First-principles data

When an O atom (bonded to 1 Ga and 2 Zn; 3.76 Å from the defect) at an O vacancy (charge 0; the missing O was bonded to 3 In and 1 Ga; nearest metals In at 1.8 Å, In at 2.0 Å, In at 2.2 Å, Ga at 2.4 Å and Ga at 3.3 Å) in InGaZnO₄ with an amorphous structure is calculated with r²SCAN (remark: such values missed their lab check; a learned potential made the glass), the oxygen-17 quadrupolar coupling C_Q is 4.31 MHz and the η_Q is 0.56. We ran HSE06 on r2SCAN geometries on an O atom (bonded to 3 In and 1 Zn; 2.75 Å from the defect) at an O vacancy holding one H (charge -1; as H on metal; the missing O was bonded to 2 In and 2 Zn; nearest metals Zn at 1.5 Å, In at 2.1 Å, In at 2.2 Å, Zn at 2.4 Å and In at 3.4 Å) in amorphous oxide with a metal composition of In:Ga:Zn = 2:1:1 (remark: such values missed their lab check; a learned potential made the glass; it may ionize in a larger cell; metals trap two of the electrons, and in HSE06 such forms are almost never as stable as charge +1) and found that its oxygen-17 quadrupolar coupling C_Q is 1.35 MHz. When an O atom (bonded to 2 In and 2 Zn at 1.97 to 2.18 Å) in amorphous oxide with a metal composition of In:Ga:Zn = 1:1:2 (defect-free, quenched sample 1) is calculated with r²SCAN (remark: such values missed their lab check; a learned potential made the glass), the oxygen-17 quadrupolar coupling C_Q is -1.23 MHz and the η_Q is 0.69. When an O atom (bonded to 2 Ga and 1 Zn at 1.83 to 1.93 Å) in amorphous In-Ga-Zn oxide (In:Ga:Zn = 2:2:1) (defect-free, quenched sample 6) is calculated with HSE06 on r2SCAN geometries (remark: such values missed their lab check; a learned potential made the glass), the oxygen-17 quadrupolar coupling C_Q is 5.99 MHz. We ran r2SCAN with semicore states on an O atom (bonded to 4 In at 2.16 to 2.34 Å) in amorphous In2O3 (defect-free, quenched sample 3) (remark: such values missed their lab check; a learned potential made the glass) and found that its oxygen-17 quadrupolar coupling C_Q is 2.30 MHz. We ran r2SCAN with semicore states on an O atom (bonded to 3 Ga at 1.87 to 1.95 Å) (the highest in coupling of 3 such) in amorphous Ga2O3 (defect-free, quenched sample 1) (remark: such values missed their lab check; a learned potential made the glass) and found that its oxygen-17 quadrupolar coupling C_Q is 6.60 MHz. When an O atom (bonded to 1 In, 2 Ga and 1 Zn; 3.17 Å from the defect) at an O vacancy holding one H (charge +1; as H on metal; the missing O was bonded to 2 In and 2 Ga; nearest metals In at 2.0 Å, Ga at 2.3 Å, In at 2.3 Å, Ga at 2.4 Å and In at 2.9 Å) in amorphous In-Ga-Zn oxide (In:Ga:Zn = 3:2:1) is calculated with r²SCAN (remark: such values missed their lab check; a learned potential made the glass), the oxygen-17 quadrupolar coupling C_Q is 3.45 MHz and the η_Q is 0.31. We ran LAK on r2SCAN geometries on an O atom (bonded to 2 In, 1 Ga and 1 Zn; 3.86 Å from the defect) at interstitial H (charge +1; as a hydroxyl; nearest metals Zn at 2.2 Å, Zn at 2.6 Å, In at 2.6 Å, In at 2.7 Å and In at 2.8 Å) in amorphous oxide with a metal composition of In:Ga:Zn = 4:2:3 (remark: such values missed their lab check; a learned potential made the glass) and found that its oxygen-17 quadrupolar coupling C_Q is -2.14 MHz. When an O atom (bonded to 3 In; to 4 In without the defect; 2.74 Å from the defect) at an O vacancy (charge +2; the missing O was bonded to 3 In and 1 Zn; nearest metals In at 2.5 Å, In at 2.5 Å, In at 2.6 Å, Zn at 2.7 Å and In at 3.3 Å) in amorphous oxide with a metal composition of In:Ga:Zn = 10:1:1 is calculated with HSE06 on r2SCAN geometries (remark: such values missed their lab check; a learned potential made the glass), the oxygen-17 quadrupolar coupling C_Q is 3.04 MHz. We ran LAK on r2SCAN geometries on an O atom (bonded to 1 In and 3 Zn; 3.72 Å from the defect) at an O vacancy (charge +2; the missing O was bonded to 1 In and 3 Zn; nearest metals Zn at 2.0 Å, Zn at 2.2 Å, In at 2.4 Å, Zn at 2.7 Å and Zn at 3.3 Å) in amorphous InZnO_x (In/Zn = 1/2) (remark: such values missed their lab check; a learned potential made the glass; includes a lasting rearrangement of the glass) and found that its oxygen-17 quadrupolar coupling C_Q is -2.15 MHz. We ran LAK on r2SCAN geometries on an O atom (bonded to 3 In and 1 Zn; to 3 In without the defect; 2.83 Å from the defect) at interstitial H (charge -1; as H on metal; nearest metals Zn at 1.8 Å, In at 1.8 Å, Ga at 2.3 Å, Zn at 2.6 Å and In at 3.5 Å) in amorphous oxide with a metal composition of In:Ga:Zn = 3:1:2 (remark: such values missed their lab check; a learned potential made the glass; usually not the lowest form at this charge; the sign means little, as η is near 1) and found that its oxygen-17 quadrupolar coupling C_Q is -3.29 MHz. When an O atom (bonded to 2 Ga and 2 Zn at 1.84 to 2.08 Å) in amorphous oxide with a metal composition of In:Ga:Zn = 2:1:3 (defect-free, quenched sample 1) is calculated with r²SCAN (remark: such values missed their lab check; a learned potential made the glass), the oxygen-17 quadrupolar coupling C_Q is 1.99 MHz and the η_Q is 0.08. When an O atom (bonded to 2 In and 2 Zn; to 3 In and 1 Zn without the defect; 2.99 Å from the defect) at an O vacancy holding two H (charge +2; as one H on metal and a hydroxyl; the missing O was bonded to 1 In and 3 Zn; nearest metals Zn at 1.8 Å, In at 2.0 Å, Zn at 2.4 Å, Zn at 2.4 Å and In at 3.6 Å) in amorphous In-Ga-Zn oxide (In:Ga:Zn = 5:1:6) is calculated with r²SCAN (remark: such values missed their lab check; a learned potential made the glass; includes a lasting rearrangement of the glass), the oxygen-17 quadrupolar coupling C_Q is -1.77 MHz and the η_Q is 0.43. We ran r²SCAN on an O atom (bonded to 1 In, 2 Ga and 1 Zn; 3.88 Å from the defect) at an O vacancy holding one H (charge -1; as H on metal; the missing O was bonded to 3 Ga; nearest metals Ga at 1.4 Å, Zn at 2.0 Å, Ga at 2.3 Å, Zn at 3.0 Å and Ga at 3.2 Å) in amorphous oxide with a metal composition of In:Ga:Zn = 1:2:1 (remark: such values missed their lab check; a learned potential made the glass; metals trap two of the electrons, and in HSE06 such forms are almost never as stable as charge +1) and found that its oxygen-17 quadrupolar coupling C_Q is 1.97 MHz and its η_Q is 0.62. We ran HSE06 on r2SCAN geometries on an O atom (bonded to 3 Ga and 1 Zn; 3.43 Å from the defect) at an O vacancy holding one H (charge +1; as H on metal; the missing O was bonded to 2 Ga and 1 Zn; nearest metals Ga at 1.7 Å, Zn at 1.9 Å, Ga at 2.1 Å, Ga at 2.9 Å and In at 3.5 Å) in amorphous In-Ga-Zn oxide (In:Ga:Zn = 1:3:2) (remark: such values missed their lab check; a learned potential made the glass) and found that its oxygen-17 quadrupolar coupling C_Q is -1.55 MHz. We ran r²SCAN on an O atom (bonded to 3 Ga and 1 Zn; 3.23 Å from the defect) at interstitial H (charge -1; as H on metal; nearest metals Zn at 1.7 Å, Zn at 1.8 Å, Zn at 1.9 Å, Ga at 3.1 Å and Ga at 3.5 Å) in amorphous GaZnO_x (Ga/Zn = 2/1) (remark: such values missed their lab check; a learned potential made the glass; usually not the lowest form at this charge; includes a lasting rearrangement of the glass) and found that its oxygen-17 quadrupolar coupling C_Q is -1.91 MHz and its η_Q is 0.49. We ran HSE06 on r2SCAN geometries on an O atom (bonded to 3 In and 1 Ga; 3.50 Å from the defect) at an O vacancy (charge 0; the missing O was bonded to 2 In and 1 Ga; nearest metals In at 1.6 Å, In at 1.8 Å, Ga at 2.2 Å, Ga at 3.6 Å and Ga at 3.7 Å) in amorphous InGaO_x (In/Ga = 1/1) (remark: such values missed their lab check; a learned potential made the glass) and found that its oxygen-17 quadrupolar coupling C_Q is -2.42 MHz. When an O atom (bonded to 3 In and 1 Zn; 2.98 Å from the defect) at interstitial H (charge +1; as a hydroxyl; nearest metals In at 2.5 Å, In at 2.6 Å, In at 2.7 Å, In at 2.7 Å and In at 3.0 Å) in amorphous oxide with a metal composition of In:Ga:Zn = 5:1:3 is calculated with LAK on r2SCAN geometries (remark: such values missed their lab check; a learned potential made the glass), the oxygen-17 quadrupolar coupling C_Q is -2.12 MHz. We ran LAK on r2SCAN geometries on an O atom (bonded to 1 In and 3 Zn at 1.95 to 2.12 Å) in amorphous In-Ga-Zn oxide (In:Ga:Zn = 1:1:4) (defect-free, quenched sample 3) (remark: such values missed their lab check; a learned potential made the glass) and found that its oxygen-17 quadrupolar coupling C_Q is 1.37 MHz. When an O atom (bonded to 3 Ga; 2.84 Å from the defect) at an O vacancy holding two H (charge 0; as two H on metals; the missing O was bonded to 2 Ga and 2 Zn; nearest metals Zn at 1.8 Å, Ga at 2.0 Å, Ga at 2.1 Å, Zn at 2.3 Å and Ga at 3.3 Å) in amorphous Ga-Zn oxide (Ga:Zn = 5:1) is calculated with LAK on r2SCAN geometries (remark: such values missed their lab check; a learned potential made the glass), the oxygen-17 quadrupolar coupling C_Q is -4.84 MHz. We ran HSE06 on r2SCAN geometries on an O atom (bonded to 2 In and 2 Zn; 3.49 Å from the defect) at an O vacancy (charge +2; the missing O was bonded to 4 Zn; nearest metals Zn at 1.7 Å, Zn at 2.1 Å, Zn at 2.9 Å, Zn at 2.9 Å and Zn at 3.0 Å) in amorphous InZnO_x (In/Zn = 1/5) (remark: such values missed their lab check; a learned potential made the glass) and found that its oxygen-17 quadrupolar coupling C_Q is 1.99 MHz. We ran r²SCAN on an O atom (bonded to 1 In and 2 Zn; 3.64 Å from the defect) at an O vacancy (charge +2; the missing O was bonded to 2 In and 2 Zn; nearest metals In at 2.2 Å, Zn at 2.5 Å, Zn at 2.5 Å, In at 2.7 Å and In at 3.2 Å) in amorphous In-Zn oxide (In:Zn = 1:3) (remark: such values missed their lab check; a learned potential made the glass) and found that its oxygen-17 quadrupolar coupling C_Q is 3.75 MHz and its η_Q is 0.06.